Calculated properties

Sn₂Si₃C₄Ge in R3m by r²SCAN (remark: doubtful: it includes the strain energy of another functional's geometry) → formation energy 0.24 eV/atom
FeCo₂Te₄ in C2/m by PET-OMat-S (machine-learned potential) → formation energy -0.12 eV/atom
Ti₇CoSi₈ in Pm by PBEsol → formation energy -0.74 eV/atom
Sn₃Ge₄Se₄Te₃ in R3m by SevenNet-0 (machine-learned potential) → formation energy -0.27 eV/atom
rhenium ditelluride in R3m by LAK (remark: doubtful: it includes the strain energy of another functional's geometry) → formation energy 0.22 eV/atom
PbSnCSe in P3m1 by LDA → formation energy 0.57 eV/atom
BeAu4S6 in R-3m by PBE → formation energy -0.06 eV/atom
hafnium disulphide in P4₂/nmc by PBE → formation energy -1.30 eV/atom